DFT (PBEsol) gives AlTa3C2 MAX phase (uniaxial ε_[1-100] = +1.5%, ε⊥ = 0) a calculated electronic band gap of 0.0 eV. BEEF-vdW gives the Cu-Al compound CuAl2 (Cmcm) (lattice fixed to that of RhAl2) a calculated electronic band gap of 0.0 eV. Experiment gives unstrained CuAl2 (CuAl2 type, I4/mcm) a band gap of 0 eV (a metal, no gap). HSEsol gives the Co-Nb-V compound Co4NbV3 (I4/mmm) a calculated electronic band gap of 0.0 eV. hybrid DFT (HSE06) predicts that the La-Au-Zn compound LaAu2Zn2 (Fmmm) has a calculated electronic band gap of 0.0 eV. PBEsol+D3 gives Ba2SSe (R3m) a calculated electronic band gap of 2.0 eV. hybrid DFT (HSE06) gives RuTi3CN3 (Pmm2) a calculated electronic band gap of 0.0 eV. MS2 gives NiCaGeSi2 (I4mm) a calculated electronic band gap of 0.0 eV. hybrid DFT (HSE06) gives the V-Pd-Zn compound VPd2Zn (P4/mmm) a calculated electronic band gap of 0.0 eV. DD-RSH-CAM gives Al4P3As (R3m) (at 6 gigapascals) a calculated electronic band gap of 2.0 eV. PBEsol+SOC gives NbNi5 (F-43m) (at 6 GPa) a calculated electronic band gap of 0.0 eV. hybrid DFT (HSE06) predicts that the scandium gallium aluminum nitride ScGaAl2N4 (P2/m) has a calculated electronic band gap of 2.9 eV. WC predicts that the calcium lead fluoride CaPbF6 (R-3) has a calculated electronic band gap of 3.9 eV. SCAN+rVV10 gives the Hf-Nb-Bi compound Hf2NbBi (P4/mmm) (lattice fixed to that of Hf2NbSb) a calculated electronic band gap of 0.0 eV. HLE17 gives Al6PAs5 (C222) a calculated electronic band gap of 2.5 eV. DFT (r2SCAN) gives the lithium barium calcium arsenide Li2BaCaAs2 (P-3m1) a calculated electronic band gap of 1.0 eV. DFT (PBEsol) predicts that Hf4AsN2S (P-6m2) (on the lattice of Hf4AuN2S) has a calculated electronic band gap of 0.0 eV.